We ran r2SCAN+rVV10 on PdP4S6 [F-43m] and found that its volume is 24.7 Å³ per atom.
When BiAsO4 [I4_1/amd] is calculated with vdW-DF-cx, the magnetization M is 0.00 μB/atom.
We ran r2SCAN on CaHgIn6 [Fm-3m] and found that its magnetization M is 0.00 μB/atom.
When YPd2Si2 [I4/mmm] is calculated with r2SCAN, the vF (rms) is 6.99 10⁵ m/s.
When Be2PI [Pna2_1] is calculated with r2SCAN, the ion-clamped dielectric constant (r²SCAN) is 6.10.
When BeThO3 [P2_1] is calculated with HSE06, the calculated minimum direct band gap is 6.08 eV.
We ran r2SCAN+rVV10, harmonic on PrPt4B [P6/mmm] and found that its min. optical phonon freq. at Γ (DFT-r2SCAN, neg. if imag.) is 54 cm-1, its largest vibrational wavenumber at the Brillouin-zone centre (r2SCAN, LO shift omitted) is 573 cm-1, its r2SCAN minimum phonon frequency ω_min over cell-doubling modes (< 0 if imaginary) is 33 cm-1, its r2SCAN most negative phonon frequency (0 if no imaginary modes) is 0 cm-1, its r²SCAN maximum phonon frequency ω_max is 580 cm-1 and its average phonon frequency ⟨ω⟩ calculated with r2SCAN is 174 cm-1.
We ran PBEsol on Li2ZnAl [F-43m] and found that its ω_log is 23.2 meV and its product λ⟨ω²⟩ of EPC constant and mean square phonon frequency is 266 meV².
When K2RhC2 [P-3m1] is calculated with r2SCAN+rVV10, the volume is 23.9 Å³ per atom.
We ran r2SCAN+rVV10 on Li2SO4 [P6_3/m] and found that its frequency of the lowest-lying optic mode at the zone centre is 83 cm-1 and its highest Γ-point phonon frequency including LO–TO splitting is 1218 cm-1.
We ran HSE06 on BaMgPF [P4/nmm] and found that its calculated minimum direct band gap is 2.46 eV.
When AlSb2S4Cl [C2/m] is calculated with r2SCAN+rVV10, the D_calc is 4.09 g/cc, the energy relative to competing phases is 37 meV atom⁻¹ and the atomization energy per atom is 3.61 eV per atom.
When Cs2TlIrF6 [Fm-3m] is calculated with r2SCAN, the E_form is -2.30 eV per atom.
We ran r2SCAN on Na2AuSb [Cmcm] and found that its optical dielectric constant is 13.91.
When TiSnTe [P4/nmm] is calculated with r2SCAN+rVV10, the D_calc is 7.34 g/cc, the energy relative to competing phases is 95 meV atom⁻¹, the atomization energy per atom is 4.12 eV per atom and the total DOS at the Fermi energy is 0.36 per eV per atom.
When BiCdO3 [R3] (gap: HSE06, wavelength: 589, thickness: 500) is calculated with r2SCAN, the calculated Kane energy parameter of the lowest vertical band-to-band transition is 1.05 eV.